First-principles data

| crystal | space group | functional | remark | energy relative to the I212121 structure [meV/atom] |
|---|---|---|---|---|
| PNO | P-4 | LAK | doubtful: it includes the strain energy of another functional's geometry | 110.2 |